DFT results

Calculations on tetragonal ordered Mg0.5Zn0.5O (I4_1/amd, no. 141) with DFT (r2SCAN) yield a B0 of 179 GPa.
Calculations on tetragonal Pd5InAs (P4/mmm, no. 123) with DFT (r2SCAN) yield a B0 of 160 GPa.
With DFT (r2SCAN), we obtain for orthorhombic NbSiO4 (Amm2, no. 38) a B0 of 132 GPa.
With DFT (r2SCAN), we obtain for NiCuAl (P-3m1) a B0 of 168 GPa.
Calculations on tetragonal ordered Sn0.25Ge0.5Si0.25 (I-42d, no. 122) with DFT (r2SCAN) yield a B0 of 68 GPa.
With r2SCAN+rVV10, we obtain for monoclinic Cu2ZrTe3 (C2/m, no. 12) a B0 of 48 GPa.
With r2SCAN+U, we obtain for magnesiochromite (MgCr2O4) a B0 of 187 GPa. In experiments on it, the bulk modulus is 189 GPa (spinel).
Calculations on orthorhombic LaGaBiSb (C222_1, no. 20) with r2SCAN+rVV10 yield a B0 of 61 GPa.
With DFT (r2SCAN), we obtain for orthorhombic Zr2Zn3Ga3 (Pmmm, no. 47) a B0 of 113 GPa.
Calculations on ZnBe2Se3 (Cc) with DFT (r2SCAN) yield a B0 of 74 GPa.
With r2SCAN+rVV10, we obtain for trigonal PbGe2I6 (P-31m, no. 162) a B0 of 17 GPa.
With DFT (r2SCAN), we obtain for orthorhombic InGaO3 (Ibca, no. 73) a B0 of 187 GPa.
With DFT (r2SCAN), we obtain for tetragonal SrLaAlO4 (I4mm, no. 107) a B0 of 161 GPa.
Calculations on CaSn2O3 (Pnma) with DFT (r2SCAN) yield a B0 of 44 GPa.
Calculations on FeIn7V8O28 (P1) with r2SCAN+U yield a B0 of 130 GPa.
Calculations on ZnZr6N4 (Cmcm) with r2SCAN+rVV10 yield a B0 of 199 GPa.
With DFT (r2SCAN), we obtain for cubic Ti2MoAu (Fm-3m, no. 225) a B0 of 180 GPa.
Calculations on monoclinic ordered Ba0.25Sr0.75Ag (Pm, no. 6) with DFT (r2SCAN) yield a B0 of 29 GPa.
Calculations on SbAs3Se6 (P-1) with r2SCAN+rVV10 yield a B0 of 20 GPa.
With DFT (r2SCAN), we obtain for hexagonal KPt3Si (P6/mmm, no. 191) a B0 of 116 GPa.
Calculations on tetragonal Ag2Au3 (P4/m, no. 83) with DFT (r2SCAN) yield a B0 of 133 GPa.
Calculations on monoclinic LiNi3O4 (C2/m, no. 12) with r2SCAN+U+rVV10 yield a B0 of 184 GPa.
With r2SCAN+rVV10, we obtain for Cs2SnTe4 (Pnma) a B0 of 16 GPa.
Calculations on tetragonal GdIn (P4/mmm, no. 123) with DFT (r2SCAN) yield a B0 of 58 GPa.
Calculations on rhombohedral Ba3Sc4O9 (R-3, no. 148) with DFT (r2SCAN) yield a B0 of 132 GPa.
Calculations on Fe3GaSn2 (P6/mmm) with DFT (r2SCAN) yield a B0 of 107 GPa.
Calculations on tetragonal AgCu2SbSe4 (I-42m, no. 121) with DFT (r2SCAN) yield a B0 of 59 GPa.
Calculations on Co2PtNb4Se12 (C2/m) with r2SCAN+rVV10 yield a B0 of 40 GPa.
Calculations on SrHfO3 (R-3) with DFT (r2SCAN) yield a B0 of 128 GPa.
With r2SCAN+U, we obtain for triclinic Cs3Cu4Hg(SO4)8 (P1, no. 1) a B0 of 38 GPa.
With DFT (r2SCAN), we obtain for Ag3TeS (P-1) a B0 of 30 GPa.
Calculations on monoclinic SbTe2Se6 (C2/m, no. 12) with r2SCAN+D4 yield a B0 of 29 GPa.